Simulation summary

Crystal	Case	Functional	Remark	Fermi level above the amorphous Al2O3 VBM at which charge states +2 and +1 have equal formation energy [eV]
vacant O site near the boundary between non-crystalline Al2O3 and non-crystalline SiO2	4.5 Å into the amorphous SiO2 from interface 2, at a site bonded to 2 Si	HISS	one site in one model; a metastable level in HSE06; not converged with the cell's size; the same calculation in HSE06 missed its lab check	3.72